r²SCAN gives an ordered alloy with niobium at a site fraction x = 1/16 on the molybdenum sublattice of Mo [Im-3m] (neutral Mo15Nb cell of symmetry Pm-3m, in tension along [100], other stresses relaxed) a distance between the Mo-Mo neighbours that the load stretches most (at 12.5% tensile strain) of 3.618 Å, a distance between the Mo-Mo neighbours that the load stretches most (at 15% tensile strain) of 3.750 Å and a distance between the Mo-Mo neighbours that the load stretches most (at 17.5% tensile strain) of 3.888 Å.